{"formula": "SnGe2C3Si2", "sg": "P1, triclinic", "xc": "DFT (r2SCAN)", "remark": "doubtful", "excess enthalpy over a mechanical mixture of I-4 SnGe5Si2 and I-4 SnC5Si2 [meV/atom]": 56.29}